First-principles data

We ran PBEsol+U on SrPbTi2O6 [Cmcm] and found that its hole mass (harmonic mean over directions) is 0.570 m_e.